Computed values

Formula & Space group & Case & Functional & Result \\
\hline
TiAl$_{4}$La$_{4}$SrO$_{15}$ & No. 65 & - & HSE06 & electronic contribution to the dielectric constant 4.33; index of refraction 2.08; birefringence 0.022; below-bandgap Fresnel reflectance 0.123; electronic contribution to the polarizability 34.8 Å³ per formula unit \\
Sr2CaTeO6 & P21/c & at 600 K & r2SCAN & third-order force as a percentage of the second-order force for classical thermal displacements 20; four-phonon percentage of the total scattering rate of heat-carrying phonons 18; percentage contribution of tunneling to thermal conductivity 30 \\
NbP & P-6m2 & - & r2SCAN & unscreened plasma energy ħω_pl 2.2 eV; rms Fermi velocity √⟨v_F²⟩ 0.40 ×10⁶ m/s; D(E$_{F}$) including both spins 0.18 per eV per atom; electron-phonon coupling strength 0.09; transport electron-phonon coupling constant 0.12; phonon energy at which the cumulative transport electron-phonon coupling reaches half its total 29 meV \\
Ca2AgSbS4 & Fmm2 & - & r2SCAN & nearest-neighbour Sb–S distance 2.47 angstrom; nearest-neighbour Ag–S distance 2.68 angstrom; nearest-neighbour Ca–S distance 2.83 angstrom \\